Simulation summary

compound & space group & functional & net magnetic moment μ [Bohr magnetons per atom] \\
\hline
Fe1 Nb1 Si2 & Pbam, orthorhombic & r²SCAN & 0.0 \\
hexagonal cupric sulfide & - & r²SCAN & 0.0 \\
Ag3 Te4 Zr1 & P-43m, cubic & r2SCAN+rVV10 & 0.0 \\
As7 Ni12 Y2 & P-6, hexagonal & r²SCAN & 0.0 \\
Nb4 S2 Se2 Ta1 & C2/m, monoclinic & r2SCAN+rVV10 & 0.0 \\
Pd3InC & Pm-3m & r²SCAN & 0.0 \\
Mg1 Pt2 Si2 & C2/m, monoclinic & r²SCAN & 0.0 \\
Bi6 O8 S1 & R-3, rhombohedral & HSEsol & 0.0 \\